Computed values

We ran HSE06 + SOC on the interface of InAs with Al0.625Ga0.375As0.1875Sb0.8125 (substrate: InP(001)) and found that its conduction band offset of Al0.625Ga0.375As0.1875Sb0.8125 with respect to InAs is 1.13 eV, its valence band offset of InAs with respect to Al0.625Ga0.375As0.1875Sb0.8125 is -0.324 eV, its calculated energy gap of InAs is 0.319 eV and its calculated energy gap of Al0.625Ga0.375As0.1875Sb0.8125 is 1.12 eV.

When a P63/mmc MoSe2(0001)/R-3 CrCl3(0001) heterostructure is calculated with r2SCAN+rVV10 with HSE06 band edges, the valence band offset of MoSe2 with respect to CrCl3 is 2.77 eV and the conduction band offset of MoSe2 with respect to CrCl3 is 0.260 eV.

We ran r2SCAN+rVV10 on a Cmce Ga(100)/F-43m InAs(111)A stack, fit 2 (remark: this method failed a lab check: work of separation) and found that its work of separation is 1.10 J/m^2.

We ran a dielectric-dependent hybrid + SOC on β-Al0.25Ga1.75O3/β-Al0.75In0.25GaO3 on β-Al0.25Ga1.75O3(−201) (remark: this method failed a lab check: barrier for holes) and found that its valence band offset of β-Al0.25Ga1.75O3 with respect to β-Al0.75In0.25GaO3 is -0.0737 eV.

When PtTe2 monolayer supported on Ti(0001) is calculated with r2SCAN+rVV10 with HSE06 band edges (remark: the sheet didn't stay whole; this method failed a lab check: a barrier's change between two contacts, against spectra), the φ_Bn is 1.04 eV and the φ_Bp is -0.389 eV.

We ran dielectric-dependent PBE0 on the a-Al0.9In0.1O0.91N0.39/4H-SiC insulator-semiconductor interface (remark: a learned potential made the glass) and found that its calculated insulator band gap is 4.50 eV.

We ran r2SCAN+rVV10 with HSE06 band edges on a Fm-3m CsF(100)/Fm-3m PbS(100) heterostructure and found that its valence band offset of CsF with respect to PbS is -3.99 eV and its conduction band offset of CsF with respect to PbS is 2.91 eV.

When PrPt4Ga [P-6m2] is calculated with DFT (r2SCAN), the shear modulus G is 39 GPa and the modulus of elasticity is 110 GPa.

We ran r2SCAN with HSE06 band edges on the HfRu–a-HfSiO4 interface (remark: a learned potential made the glass; doubtful) and found that its φ_Bp is 4.50 eV.

When Pnma SrSnO3(101) covered by Pnma CoB(210) is calculated with r2SCAN+rVV10 with HSE06 band edges (remark: this method failed a lab check: a barrier's change between two metals on one substrate), the φ_Bn is 1.41 eV and the φ_Bp is 2.16 eV.

When a P63/mmc Nb2AlC(0001)/Fm-3m MgO(100) stack is calculated with r2SCAN+rVV10 (remark: this method failed a lab check: work of separation), the work of separation is 0.928 J/m^2.

When YRe4Si2 [Cmmm] is calculated with DFT (r2SCAN), the formation energy from the elements is -0.48 eV atom⁻¹.

When an Al/BAs(110) stack is calculated with DFT (r2SCAN), the interface energy per unit area is 0.954 J/m^2.

We ran r2SCAN+rVV10 on P63/mmc YCuO2(11-22) on Fm-3m PbS(100) and found that its work of separation is 1.33 J/m^2, its shortest distance across the interface is 2.19 Å and its interface dipole potential step ΔV is 0.243 eV.

When WSSe monolayer (S side down) supported on Mo(111) is calculated with r2SCAN+rVV10 with HSE06 band edges (remark: the sheet didn't stay whole; this method failed a lab check: a barrier's change between two contacts, against spectra), the φ_Bn is 0.748 eV and the φ_Bp is 1.18 eV.

We ran HSE06 + SOC on the interface of Cd0.3125Hg0.6875Te with Hg0.3125Zn0.375Cd0.3125Te (substrate: CdTe(001)) and found that its conduction band offset of Hg0.3125Zn0.375Cd0.3125Te with respect to Cd0.3125Hg0.6875Te is 0.534 eV, its valence band offset of Cd0.3125Hg0.6875Te with respect to Hg0.3125Zn0.375Cd0.3125Te is 0.107 eV, its calculated energy gap of Cd0.3125Hg0.6875Te is 0.105 eV and its calculated energy gap of Hg0.3125Zn0.375Cd0.3125Te is 0.746 eV.

When R-3c Ga2O3(0001) covered by R-3m PtCoO2(0001) is calculated with r2SCAN+rVV10 with HSE06 band edges (remark: this method failed a lab check: a barrier's change between two metals on one substrate), the φ_Bn is 0.133 eV and the φ_Bp is 4.50 eV.

We ran r2SCAN+rVV10 on a Fm-3m LiCl(100)/Fm-3m BaSe(100) stack and found that its work of separation is 0.337 J/m^2, its shortest distance across the interface is 2.60 Å and its interface dipole potential step ΔV is 0.805 eV.

We ran r2SCAN+rVV10 on V(110) on top of fluorite-structured ThO2(110) (remark: this method failed a lab check: a work of adhesion's change between two substrates) and found that its work of separation is 1.82 J/m^2, its work of adhesion (capped at twice the metal surface energy) is 1.82 J/m^2 and its Young's contact angle is 112 deg.

We ran DFT (r2SCAN) on the TaW2B6 (10-17) surface [R-3m] and found that its surface energy γ is 1.94 J/m^2.

When a P63mc AlN(10-10)/I-4 InPS4(100) stack is calculated with r2SCAN+rVV10, the work of separation is 0.866 J/m^2, the shortest distance across the interface is 1.73 Å and the interface dipole potential step ΔV is -1.30 eV.

When Ia-3 Gd2O3(110) on F-43m ZnTe(110) is calculated with r2SCAN+rVV10, the work of separation is 0.538 J/m^2, the shortest distance across the interface is 1.89 Å and the interface dipole potential step ΔV is -1.14 eV.

We ran r2SCAN+rVV10 on P-3m1 MgCl2(0001) on Cmcm MgTi2O5(001) and found that its work of separation is 0.222 J/m^2, its shortest distance across the interface is 2.94 Å and its interface dipole potential step ΔV is -0.181 eV.

We ran r2SCAN+rVV10 on Pbca ZnSb(100) on Fd-3m Ge(100) and found that its work of separation is 1.27 J/m^2, its shortest distance across the interface is 2.61 Å and its interface dipole potential step ΔV is 0.0824 eV.